Calculations on Zr6BI12 (space group R-3) with HSE yield a DOS within ~0.4 eV of EF of 0.149 states/eV per atom. Calculations on a silicon substitutional on antimony (SiSb) (next to 4 Sb and 6 Zr) in Zr3Sb4 (space group I4/mmm) (25% Si) with vdW-DF2 yield a DOS within ~0.4 eV of EF of 0.687 states/eV per atom. Calculations on Rh substituting for Si in ilmenite-type ZnSiO3 (space group R-3) (1 in 8) with HLE16 yield a total spin moment per cell of 1 Bohr magnetons and a largest atomic spin magnetic moment of 0.604 Bohr magnetons. Calculations on the (100) surface of CdHg2Zn2Se5 (space group I-4m2) (8.3 Å film) with HSE yield a theoretical Eg^dir of 1.739 eV.